Relaxed structures from a DFT study of interstitial Hf at the perfect screw dislocation in Si (Fd-3m)

They can include metastable forms and reference structures, such as a clean host or a free molecule. Learned potentials proposed many of the starting structures, and made any amorphous part.

The defect in the dipole's cell (HfSi576, charge +1, net moment 1 μB), relaxed in r2SCAN:
577
Lattice="20.3435 -18.8596 1.9249 19.8426 18.8596 -1.9245 0 0 15.3992" pbc="T T T"
Si 28.888 9.813 -0.951
Si 13.282 8.97 -0.696
Si 26.657 9.063 -0.737
Si 13.277 6.614 -0.628
Si 15.503 9.772 -0.555
Si 24.412 13.011 -0.575
Si 17.76 5.874 -0.461
Si 24.432 5.919 -0.527
Si 19.972 9.039 -0.493
Si 22.192 9.845 -0.533
Si 15.505 12.129 -0.525
Si 22.19 12.203 -0.484
Si 19.976 6.683 -0.448
Si 17.723 12.932 -0.446
Si 17.786 3.521 -0.319
Si 17.707 15.287 -0.316
Si 19.917 16.104 -0.292
Si 13.568 -0.454 0.05
Si 15.732 0.362 -0.028
Si 39.065 0.385 0.006
Si 19.855 18.455 -0.047
Si 26.694 -0.366 0.054
Si 5.6 0.443 0.081
Si 24.649 -3.503 0.4
Si 13.503 -2.813 0.362
Si 5.49 2.787 0.358
Si 34.539 3.494 0.396
Si 26.871 -2.694 0.546
Si 28.795 0.506 0.547
Si 11.318 -3.703 0.646
Si 32.327 2.679 0.55
Si 7.72 3.512 0.607
Si 11.306 -6.023 0.722
Si 7.712 5.887 0.702
Si 29.148 -6.652 0.833
Si 30.001 6.699 0.883
Si 30.013 9.051 0.939
Si 9.053 -6.687 1.046
Si 9.926 6.657 1.047
Si 9.926 9.022 0.964
Si 31.356 -5.86 1.163
Si 31.345 -3.471 1.227
Si 27.752 6.013 1.176
Si 12.158 9.774 1.179
Si 25.542 9.849 1.234
Si 12.202 2.677 1.349
Si 27.671 3.695 1.307
Si 14.408 5.843 1.342
Si 25.545 12.214 1.298
Si 6.765 -2.663 1.379
Si 16.63 6.643 1.438
Si 23.316 6.708 1.407
Si 16.626 8.998 1.384
Si 23.315 9.065 1.374
Si 18.846 9.804 1.431
Si 14.381 12.914 1.385
Si 4.547 -3.486 1.5
Si 33.586 -2.783 1.519
Si 14.422 3.485 1.492
Si 21.097 5.903 1.484
Si 18.841 12.159 1.471
Si 21.058 12.967 1.464
Si 10.286 -0.55 1.604
Si 18.905 2.733 1.641
Si 25.51 2.781 1.56
Si 21.114 3.547 1.62
Si 21.034 15.321 1.603
Si 23.323 -0.387 1.93
Si 33.537 -0.44 1.85
Si 2.201 0.416 1.905
Si 12.404 0.353 1.884
Si 18.984 0.383 1.903
Si 25.486 0.424 1.869
Si 35.745 0.365 1.931
Si 16.777 -0.433 1.955
Si 6.679 -0.338 2.027
Si 19.165 -16.123 2.181
Si 21.375 -15.305 2.201
Si 21.275 -3.542 2.211
Si 16.83 -2.785 2.187
Si 21.351 -12.95 2.333
Si 19.089 -6.699 2.34
Si 21.307 -5.895 2.349
Si 14.618 -3.589 2.292
Si 23.485 -2.728 2.258
Si 35.67 2.709 2.267
Si 4.365 3.575 2.284
Si 16.892 -12.211 2.376
Si 23.569 -12.146 2.408
Si 16.879 -9.856 2.426
Si 23.567 -9.789 2.44
Si 19.101 -9.054 2.382
Si 14.631 -5.944 2.423
Si 14.671 -13.011 2.476
Si 25.791 -6.625 2.514
Si 10.155 -2.774 2.514
Si 12.412 -9.088 2.63
Si 25.787 -8.981 2.577
Si 12.416 -6.74 2.634
Si 28.041 -3.487 2.585
Si 31.152 3.499 2.578
Si 28.027 -5.857 2.701
Si 8.815 2.868 2.654
Si 31.152 5.86 2.715
Si 8.712 0.563 2.932
Si 28.886 9.844 2.915
Si 7.934 -5.867 3.038
Si 28.738 0.576 2.984
Si 11.058 5.85 3.04
Si 32.504 -6.729 3.086
Si 28.896 2.889 3.111
Si 26.654 9.09 3.143
Si 7.947 -3.498 3.156
Si 30.252 -2.757 3.199
Si 11.062 3.483 3.182
Si 13.283 6.634 3.223
Si 26.641 6.737 3.156
Si 13.278 8.995 3.151
Si 24.424 5.939 3.335
Si 15.505 9.774 3.292
Si 22.189 9.839 3.313
Si 15.503 12.128 3.316
Si 24.409 12.998 3.264
Si 34.715 -3.59 3.431
Si 17.753 5.868 3.388
Si 19.972 6.677 3.399
Si 19.969 9.033 3.355
Si 22.188 12.196 3.362
Si 17.721 12.935 3.403
Si 36.929 -2.786 3.547
Si 3.399 -2.719 3.482
Si 15.559 2.698 3.476
Si 17.774 3.512 3.528
Si 24.417 3.587 3.477
Si 17.701 15.291 3.532
Si 22.216 2.767 3.573
Si 19.912 16.105 3.561
Si 3.246 -0.379 3.82
Si 36.906 -0.434 3.795
Si 26.709 -0.344 3.78
Si 15.604 0.356 3.831
Si 22.268 0.418 3.835
Si 39.105 0.384 3.842
Si 19.85 18.454 3.832
Si 13.379 -0.459 3.933
Si 20.085 -0.405 3.861
Si 5.41 0.436 3.898
Si 32.505 0.365 3.864
Si 22.499 -16.094 4.1
Si 18.042 -15.339 4.139
Si 17.947 -3.571 4.128
Si 20.157 -2.756 4.105
Si 24.627 -3.494 4.245
Si 13.49 -2.803 4.211
Si 30.393 -0.552 4.161
Si 5.476 2.794 4.209
Si 18.014 -12.984 4.28
Si 24.689 -12.931 4.335
Si 20.233 -12.178 4.269
Si 20.222 -9.822 4.31
Si 15.755 -6.725 4.335
Si 22.435 -6.661 4.3
Si 17.972 -5.925 4.259
Si 34.528 3.493 4.25
Si 13.541 -12.235 4.445
Si 15.759 -9.081 4.368
Si 22.444 -9.018 4.351
Si 24.656 -5.854 4.395
Si 26.844 -2.674 4.365
Si 32.307 2.686 4.399
Si 26.911 -12.15 4.505
Si 13.54 -9.883 4.507
Si 26.911 -9.795 4.517
Si 11.259 -3.524 4.461
Si 7.66 3.684 4.494
Si 11.266 -5.898 4.559
Si 7.67 6.003 4.568
Si 29.147 -6.687 4.686
Si 30.015 6.666 4.702
Si 29.14 -9.045 4.761
Si 9.929 9.02 4.816
Si 30.019 9.026 4.774
Si 9.048 -6.656 4.911
Si 9.922 6.663 4.893
Si 31.399 -6.021 5.004
Si 27.786 5.932 5.033
Si 31.413 -3.701 5.062
Si 27.771 3.576 5.109
Si 12.162 9.76 5.055
Si 25.524 9.881 5.091
Si 6.775 -2.697 5.201
Si 12.213 2.65 5.229
Si 14.406 5.835 5.192
Si 16.626 8.998 5.235
Si 23.307 9.074 5.228
Si 25.529 12.232 5.157
Si 14.389 12.893 5.237
Si 4.554 -3.504 5.337
Si 14.431 3.472 5.348
Si 21.088 5.909 5.336
Si 16.63 6.64 5.29
Si 23.303 6.719 5.262
Si 18.848 9.804 5.281
Si 18.845 12.16 5.319
Si 21.065 12.969 5.312
Si 33.6 -2.819 5.363
Si 25.558 2.796 5.39
Si 21.044 15.326 5.449
Si 8.693 0.532 5.453
Si 18.893 2.736 5.49
Si 21.099 3.556 5.473
Si 33.673 -0.462 5.683
Si 6.574 -0.373 5.733
Si 18.96 0.385 5.736
Si 25.618 0.449 5.686
Si 16.772 -0.435 5.762
Si 23.414 -0.374 5.774
Si 2.21 0.413 5.808
Si 35.838 0.357 5.767
Si 12.302 0.324 5.88
Si 19.176 -16.125 6.023
Si 21.385 -15.313 6.047
Si 16.823 -2.785 6.029
Si 14.613 -3.593 6.138
Si 21.279 -3.533 6.065
Si 23.492 -2.717 6.113
Si 35.689 2.698 6.098
Si 4.363 3.573 6.14
Si 21.358 -12.958 6.182
Si 16.888 -12.209 6.228
Si 19.101 -9.05 6.235
Si 19.09 -6.695 6.194
Si 21.309 -5.889 6.202
Si 14.667 -13.011 6.329
Si 23.576 -12.155 6.258
Si 16.88 -9.853 6.279
Si 23.565 -9.8 6.289
Si 14.632 -5.947 6.264
Si 12.408 -9.084 6.45
Si 25.792 -9.02 6.42
Si 12.409 -6.728 6.436
Si 25.782 -6.658 6.356
Si 27.999 -3.514 6.395
Si 8.822 2.755 6.362
Si 31.131 3.491 6.434
Si 28.007 -5.879 6.54
Si 10.165 -2.882 6.508
Si 30.371 -0.592 6.649
Si 31.141 5.857 6.562
Si 10.268 -0.576 6.784
Si 28.891 9.816 6.755
Si 7.917 -5.858 6.903
Si 30.247 -2.9 6.903
Si 11.041 5.846 6.885
Si 32.513 -6.752 6.977
Si 7.917 -3.494 7.039
Si 28.898 2.813 7.015
Si 11.029 3.479 7.006
Si 26.637 6.751 6.962
Si 13.283 8.968 7.008
Si 26.65 9.093 6.973
Si 13.278 6.612 7.074
Si 15.504 9.769 7.145
Si 24.412 13.009 7.13
Si 17.759 5.876 7.242
Si 24.427 5.94 7.176
Si 19.97 9.04 7.21
Si 22.191 9.847 7.171
Si 15.506 12.125 7.174
Si 22.188 12.204 7.219
Si 34.725 -3.617 7.273
Si 3.419 -2.723 7.325
Si 15.577 2.707 7.338
Si 24.428 3.587 7.303
Si 19.977 6.684 7.256
Si 17.724 12.929 7.253
Si 36.929 -2.794 7.403
Si 22.222 2.769 7.41
Si 17.786 3.523 7.388
Si 17.708 15.284 7.381
Si 19.918 16.102 7.407
Si 32.403 0.299 7.552
Si 3.38 -0.379 7.683
Si 20.064 -0.404 7.696
Si 26.627 -0.376 7.694
Si 36.889 -0.445 7.673
Si 15.733 0.365 7.677
Si 22.264 0.417 7.652
Si 39.075 0.382 7.706
Si 19.856 18.453 7.656
Si 13.57 -0.452 7.753
Si 5.602 0.441 7.782
Si 28.735 0.59 7.831
Si 22.497 -16.093 7.96
Si 18.053 -15.339 7.98
Si 17.939 -3.565 7.976
Si 20.15 -2.754 7.954
Si 18.018 -12.986 8.124
Si 20.236 -12.179 8.114
Si 22.434 -6.665 8.149
Si 17.965 -5.921 8.109
Si 24.632 -3.508 8.092
Si 13.504 -2.811 8.063
Si 5.489 2.785 8.059
Si 34.539 3.468 8.076
Si 24.69 -12.932 8.195
Si 20.224 -9.824 8.157
Si 15.754 -9.08 8.218
Si 22.444 -9.021 8.199
Si 15.746 -6.724 8.187
Si 24.657 -5.867 8.239
Si 26.852 -2.701 8.22
Si 32.33 2.62 8.186
Si 13.53 -12.225 8.291
Si 11.319 -3.7 8.348
Si 7.72 3.51 8.308
Si 26.905 -12.133 8.404
Si 13.526 -9.862 8.353
Si 26.906 -9.784 8.395
Si 11.307 -6.019 8.423
Si 7.711 5.884 8.403
Si 29.141 -6.687 8.529
Si 29.142 -9.047 8.613
Si 30.024 6.661 8.56
Si 30.025 9.025 8.632
Si 9.925 6.653 8.75
Si 9.925 9.017 8.67
Si 9.056 -6.684 8.751
Si 31.37 -5.955 8.855
Si 31.377 -3.601 8.898
Si 27.686 3.722 8.868
Si 27.759 6.037 8.871
Si 12.16 9.763 8.892
Si 25.543 9.852 8.95
Si 14.406 5.846 9.047
Si 25.545 12.216 9.008
Si 6.764 -2.663 9.082
Si 12.201 2.679 9.052
Si 16.629 6.645 9.141
Si 23.318 6.712 9.115
Si 16.624 9.001 9.089
Si 23.315 9.068 9.08
Si 18.845 9.806 9.134
Si 14.384 12.905 9.089
Si 4.547 -3.488 9.203
Si 33.598 -2.857 9.195
Si 25.532 2.796 9.233
Si 14.421 3.488 9.195
Si 21.1 5.905 9.189
Si 18.839 12.161 9.175
Si 21.056 12.968 9.166
Si 10.286 -0.549 9.305
Si 18.914 2.735 9.347
Si 21.126 3.549 9.329
Si 21.032 15.321 9.305
Si 33.517 -0.524 9.446
Si 25.493 0.443 9.543
Si 23.329 -0.382 9.625
Si 35.722 0.339 9.602
Si 2.202 0.415 9.607
Si 12.404 0.355 9.586
Si 18.984 0.385 9.617
Si 16.778 -0.432 9.662
Si 6.68 -0.338 9.73
Si 19.172 -16.127 9.872
Si 21.379 -15.307 9.899
Si 21.276 -3.54 9.911
Si 16.831 -2.785 9.89
Si 35.683 2.687 9.936
Si 21.349 -12.953 10.033
Si 19.088 -6.701 10.04
Si 14.619 -3.59 9.994
Si 23.487 -2.724 9.956
Si 4.365 3.576 9.985
Si 16.886 -12.221 10.073
Si 23.567 -12.15 10.108
Si 16.877 -9.863 10.125
Si 23.563 -9.794 10.14
Si 19.099 -9.058 10.082
Si 14.632 -5.945 10.123
Si 21.307 -5.894 10.05
Si 14.663 -13.029 10.163
Si 25.782 -6.639 10.21
Si 10.155 -2.773 10.214
Si 31.183 3.453 10.21
Si 12.415 -9.091 10.327
Si 25.782 -8.991 10.276
Si 12.417 -6.742 10.335
Si 28.003 -3.527 10.254
Si 28.77 0.486 10.271
Si 28.019 -5.888 10.394
Si 8.814 2.869 10.355
Si 31.161 5.828 10.415
Si 8.713 0.563 10.634
Si 28.891 2.858 10.634
Si 28.892 9.83 10.606
Si 7.934 -5.865 10.74
Si 11.058 5.851 10.743
Si 32.508 -6.744 10.808
Si 30.245 -2.919 10.822
Si 7.947 -3.496 10.858
Si 11.06 3.485 10.884
Si 13.281 6.637 10.931
Si 26.659 6.708 10.868
Si 13.276 8.999 10.865
Si 26.664 9.071 10.853
Si 24.435 5.931 11.038
Si 15.503 9.78 10.998
Si 22.189 9.839 11.017
Si 15.499 12.135 11.028
Si 24.408 13 10.968
Si 34.72 -3.601 11.136
Si 17.753 5.868 11.089
Si 19.972 6.678 11.101
Si 19.968 9.034 11.057
Si 22.187 12.196 11.065
Si 17.718 12.939 11.106
Si 36.931 -2.792 11.246
Si 3.397 -2.719 11.184
Si 15.56 2.698 11.176
Si 17.775 3.512 11.23
Si 24.461 3.579 11.179
Si 17.697 15.294 11.238
Si 22.248 2.765 11.276
Si 19.908 16.107 11.262
Si 26.798 -0.351 11.387
Si 30.373 -0.699 11.471
Si 3.246 -0.378 11.522
Si 36.88 -0.44 11.489
Si 32.561 0.266 11.479
Si 15.602 0.356 11.534
Si 22.302 0.415 11.547
Si 39.087 0.381 11.537
Si 19.839 18.457 11.531
Si 13.377 -0.46 11.634
Si 20.107 -0.404 11.568
Si 5.41 0.438 11.6
Si 22.5 -16.095 11.8
Si 18.051 -15.349 11.829
Si 17.952 -3.571 11.829
Si 20.164 -2.756 11.808
Si 24.643 -3.483 11.939
Si 13.489 -2.804 11.911
Si 5.476 2.796 11.91
Si 34.601 3.49 11.936
Si 18.009 -12.992 11.977
Si 24.69 -12.93 12.036
Si 20.23 -12.18 11.968
Si 20.222 -9.822 12.009
Si 15.755 -6.73 12.035
Si 22.441 -6.656 11.999
Si 17.973 -5.927 11.959
Si 32.442 2.578 11.97
Si 13.543 -12.25 12.135
Si 15.757 -9.088 12.067
Si 22.446 -9.016 12.051
Si 24.665 -5.847 12.093
Si 26.871 -2.671 12.056
Si 26.912 -12.148 12.207
Si 13.537 -9.893 12.205
Si 26.912 -9.792 12.219
Si 11.258 -3.527 12.161
Si 7.66 3.687 12.195
Si 11.266 -5.902 12.258
Si 7.671 6.006 12.269
Si 29.146 -6.68 12.392
Si 30.025 6.65 12.393
Si 29.141 -9.04 12.465
Si 9.929 9.03 12.521
Si 30.018 9.016 12.467
Si 9.05 -6.666 12.606
Hf 30.068 1.601 12.595
Si 9.922 6.671 12.595
Si 31.393 -6 12.715
Si 27.824 5.855 12.731
Si 31.411 -3.669 12.781
Si 12.156 9.786 12.763
Si 25.529 9.871 12.791
Si 6.774 -2.695 12.901
Si 12.212 2.649 12.928
Si 27.82 3.465 12.863
Si 14.406 5.833 12.893
Si 16.625 8.999 12.936
Si 23.311 9.066 12.927
Si 25.532 12.226 12.856
Si 14.383 12.915 12.948
Si 4.553 -3.503 13.04
Si 14.43 3.47 13.047
Si 21.091 5.905 13.035
Si 16.628 6.641 12.99
Si 23.309 6.709 12.963
Si 18.847 9.805 12.981
Si 18.844 12.162 13.02
Si 21.063 12.972 13.013
Si 33.607 -2.818 13.067
Si 25.583 2.764 13.109
Si 21.042 15.328 13.149
Si 8.692 0.533 13.153
Si 18.902 2.733 13.186
Si 21.111 3.55 13.169
Si 33.634 -0.467 13.418
Si 6.574 -0.371 13.433
Si 18.967 0.382 13.435
Si 25.738 0.426 13.374
Si 16.777 -0.437 13.46
Si 23.491 -0.378 13.469
Si 35.812 0.345 13.467
Si 2.201 0.416 13.506
Si 12.299 0.323 13.579
Si 19.172 -16.128 13.723
Si 21.383 -15.313 13.747
Si 16.824 -2.787 13.728
Si 14.613 -3.596 13.837
Si 21.293 -3.531 13.764
Si 23.513 -2.719 13.816
Si 35.685 2.686 13.823
Si 4.362 3.577 13.84
Si 21.358 -12.956 13.881
Si 16.885 -12.218 13.929
Si 19.1 -9.053 13.935
Si 19.093 -6.696 13.893
Si 21.314 -5.888 13.902
Si 14.654 -13.012 14.033
Si 23.577 -12.15 13.958
Si 16.877 -9.858 13.978
Si 23.571 -9.792 13.989
Si 14.63 -5.951 13.963
Si 12.407 -9.093 14.148
Si 25.799 -9.003 14.12
Si 12.407 -6.734 14.135
Si 25.797 -6.636 14.057
Si 28.026 -3.46 14.099
Si 8.823 2.756 14.061
Si 28.023 -5.837 14.241
Si 10.164 -2.883 14.207
Si 31.048 3.562 14.264
Si 31.112 5.907 14.296
Si 10.266 -0.578 14.483
Si 30.386 -0.379 14.536
Si 7.917 -5.862 14.597
Si 30.259 -2.737 14.578
Si 11.041 5.847 14.584
Si 32.5 -6.716 14.698
Si 7.917 -3.496 14.735
Si 11.029 3.479 14.705
Si 26.65 6.708 14.652
Si 28.893 2.71 14.919
Si 34.715 -3.591 14.999
Si 3.416 -2.719 15.024
Si 15.577 2.704 15.032
Si 24.433 3.565 15.012
Si 36.925 -2.786 15.109
Si 22.224 2.76 15.109
Si 22.294 0.409 15.338
Si 32.447 0.362 15.343
Si 3.376 -0.375 15.379
Si 20.084 -0.407 15.386
Si 36.876 -0.437 15.381
Si 22.494 -16.09 15.661
Si 18.05 -15.342 15.683
Si 17.942 -3.566 15.674
Si 20.154 -2.756 15.651
Si 18.016 -12.987 15.827
Si 20.235 -12.18 15.813
Si 22.439 -6.662 15.849
Si 17.965 -5.922 15.807
Si 24.693 -12.926 15.894
Si 20.225 -9.824 15.857
Si 15.752 -9.083 15.918
Si 22.446 -9.019 15.898
Si 15.745 -6.725 15.885
Si 24.663 -5.861 15.942
Si 13.523 -12.231 16.005
Si 26.908 -12.123 16.103
Si 13.521 -9.864 16.054
Si 26.912 -9.771 16.095
Si 29.146 -9.021 16.313
